compound & case & method & remark & shortest edge of the pseudocubic cell [Å] & middle edge of the pseudocubic cell [Å] & longest edge of the pseudocubic cell [Å] \\
\hline
monoclinic P21/c ZrO2 with 6.25% cation-site La doping and 1.56% of O sites vacant for charge compensation & film constrained in plane to the (001) net of the polar phase, biaxially strained by -2%, own lowest-energy orientation, alloy modeled by one Zr30La2O63 SQS & DFT-LDA & not checked against measurements & 4.941 & 5.134 & 5.323 \\
tetragonal P42/nmc Hf0.5Zr0.5O2 with La substituting 6.25% of the cation sites and charge-compensating vacancies on 1.56% of the O sites & film constrained in plane to the (111) net of the polar phase, biaxially strained by +2%, own lowest-energy orientation, alloy modeled by one Hf15Zr15La2O63 SQS & r²SCAN+rVV10 & not checked against measurements; the tetragonal cell is distorted, and is tetragonal only on average & 5.128 & 5.141 & 5.263 \\
(Ca, W) co-doped monoclinic ZrO2 (P21/c) with 6.25% Ca and 6.25% W on the cation sites & zero stress, one Zr28Ca2W2O64 special quasirandom structure (SQS) & DFT-LDA & not checked against measurements & 5.087 & 5.186 & 5.228 \\
tetragonal P42/nmc HfO2 with Sc substituting 12.5% of the cation sites and charge-compensating vacancies on 3.12% of the O sites & film constrained in plane to the (111) net of the polar phase, biaxially strained by -2%, own lowest-energy orientation, alloy modeled by one Hf28Sc4O62 SQS & r²SCAN+rVV10 & not checked against measurements; the tetragonal cell is distorted, and is tetragonal only on average & 5.045 & 5.049 & 5.123 \\
tetragonal (P42/nmc) Hf0.5Zr0.5O2 with Ba on 3.12% of the cation sites and compensating vacancies on 1.56% of the O sites & clamped to the polar phase's (111) plane at -3% biaxial strain, in its own lowest orientation, one quasi-random Zr16Hf15BaO63 cell & GGA-PBEsol & not checked against measurements; the tetragonal cell is distorted, and is tetragonal only on average & 5.142 & 5.153 & 5.249 \\
oxygen-deficient antipolar Pbca ZrO2 with cation fractions of 12.5% Al and 6.25% Ge compensated by vacancies at 3.12% of the oxygen positions & zero stress, one Zr26Al4Ge2O62 special quasirandom structure (SQS) & DFT-LDA & not checked against measurements & 4.946 & 5.017 & 5.157 \\
tetragonal P42/nmc Hf0.5Zr0.5O2 with Ba substituting 3.12% of the cation sites and charge-compensating vacancies on 1.56% of the O sites & zero stress, one Zr16Hf15BaO63 special quasirandom structure (SQS) & DFT-LDA & not checked against measurements; the tetragonal cell is distorted, and is tetragonal only on average & 5.061 & 5.063 & 5.090 \\
Ti-substituted ZrO2 with the tetragonal P42/nmc structure and an Ti cation fraction of 12.5% & film constrained in plane to the (111) net of the polar phase, biaxially strained by +2%, own lowest-energy orientation, alloy modeled by one Zr28Ti4O64 SQS & DFT-LDA & not checked against measurements; the tetragonal cell is distorted, and is tetragonal only on average & 5.013 & 5.046 & 5.181 \\
tetragonal (P42/nmc) HfO2 with Al on 6.25% of the cation sites and V on 6.25% of the cation sites & stress-free, one quasi-random Hf28Al2V2O64 cell & GGA-PBEsol & not checked against measurements; the tetragonal cell is distorted, and is tetragonal only on average & 5.027 & 5.050 & 5.178 \\
o-ZrO2 (Pca2₁, polar) & lattice-matched to the polar phase's (001) plane under -2% biaxial strain, in its own preferred orientation by energy & GGA-PBEsol & not checked against measurements & 4.950 & 5.152 & 5.274 \\
oxygen-deficient antipolar Pbca ZrO2 with cation fractions of 6.25% Al and 6.25% Y compensated by vacancies at 3.12% of the oxygen positions & zero stress, one Zr28Al2Y2O62 special quasirandom structure (SQS) & r²SCAN+rVV10 & not checked against measurements & 5.057 & 5.085 & 5.221 \\
Hf0.5Zr0.5O2, antipolar o-phase (Pbca), Sn on 6.25% of cation sites, 1.56% of O sites vacant and uncompensated & zero stress, one Hf15Zr15Sn2O63 special quasirandom structure (SQS) & DFT-LDA & not checked against measurements & 4.959 & 5.028 & 5.200 \\
(Sc, Ta)-codoped t-ZrO2 (P42/nmc) with dopants on 12.5% and 12.5% of cation sites, respectively & zero stress, one Zr24Sc4Ta4O64 special quasirandom structure (SQS) & GGA-PBEsol & not checked against measurements & 5.051 & 5.060 & 5.175 \\
(Y, Ce)-codoped Pbcn HfO2 with 6.25% Y and 3.12% Ce on the cation sublattice and 1.56% compensating vacancies on the O sublattice & zero stress, one Hf29Y2CeO63 special quasirandom structure (SQS) & r2SCAN meta-GGA & - & 4.970 & 5.243 & 5.714 \\
monoclinic (P21/c) Hf0.5Zr0.5O2 with Sc on 6.25% of the cation sites and compensating vacancies on 1.56% of the O sites & clamped to the polar phase's (001) plane at +1% biaxial strain, in its own lowest orientation, one quasi-random Hf15Zr15Sc2O63 cell & r2SCAN meta-GGA & not checked against measurements & 5.101 & 5.260 & 5.309 \\
tetragonal (P42/nmc) Hf0.5Zr0.5O2 with Dy on 18.8% of the cation sites and compensating vacancies on 4.69% of the O sites & stress-free, one quasi-random Hf13Zr13Dy6O61 cell & r2SCAN meta-GGA & not checked against measurements; the tetragonal cell is distorted, and is tetragonal only on average; nearer to cubic than to tetragonal & 5.144 & 5.154 & 5.156 \\
P42/nmc tetragonal modification of HfO2 & lattice-matched to the polar phase's (011) plane under +2% biaxial strain, in its own preferred orientation by energy & r²SCAN+rVV10 & not checked against measurements; the tetragonal cell is distorted, and is tetragonal only on average & 5.034 & 5.034 & 5.336 \\
tetragonal (P42/nmc) HfO2 with Ba on 6.25% of the cation sites and Mo on 6.25% of the cation sites & stress-free, one quasi-random Hf28Ba2Mo2O64 cell & r2SCAN meta-GGA & not checked against measurements; the tetragonal cell is distorted, and is tetragonal only on average & 5.130 & 5.154 & 5.231 \\
antipolar orthorhombic (Pbca) Hf0.5Zr0.5O2 with Mg on 3.12% of the cation sites and compensating vacancies on 1.56% of the O sites & clamped to the polar phase's (111) plane at +3% biaxial strain, in its own lowest orientation, one quasi-random Zr16Hf15MgO63 cell & GGA-PBEsol & not checked against measurements & 5.087 & 5.120 & 5.302 \\
monoclinic P21/c Hf0.5Zr0.5O2 with 6.25% cation-site Gd doping and 1.56% of O sites vacant for charge compensation & film constrained in plane to the (001) net of the polar phase, biaxially strained by 0%, own lowest-energy orientation, alloy modeled by one Hf15Zr15Gd2O63 SQS & r2SCAN meta-GGA & not checked against measurements & 5.070 & 5.284 & 5.329 \\
tetragonal P42/nmc ZrO2 with Sc substituting 6.25% of the cation sites and charge-compensating vacancies on 1.56% of the O sites & film constrained in plane to the (111) net of the polar phase, biaxially strained by +1%, own lowest-energy orientation, alloy modeled by one Zr30Sc2O63 SQS & r²SCAN+rVV10 & not checked against measurements & 5.097 & 5.101 & 5.206 \\
(Al, Nb) co-doped monoclinic HfO2 (P21/c) with 6.25% Al and 6.25% Nb on the cation sites & film constrained in plane to the (001) net of the polar phase, biaxially strained by 0%, own lowest-energy orientation, alloy modeled by one Hf28Al2Nb2O64 SQS & r2SCAN meta-GGA & not checked against measurements & 4.991 & 5.247 & 5.257 \\
Te-substituted HfO2 with the tetragonal P42/nmc structure and an Te cation fraction of 6.25% & zero stress, one Hf30Te2O64 special quasirandom structure (SQS) & GGA-PBEsol & not checked against measurements; the tetragonal cell is distorted, and is tetragonal only on average & 5.078 & 5.086 & 5.193 \\
tetragonal (P42/nmc) HfO2 with Gd on 6.25% of the cation sites and compensating vacancies on 1.56% of the O sites & clamped to the polar phase's (001) plane at 0% biaxial strain, in its own lowest orientation, one quasi-random Hf30Gd2O63 cell & DFT-LDA & not checked against measurements; the tetragonal cell is distorted, and is tetragonal only on average & 4.996 & 5.046 & 5.199 \\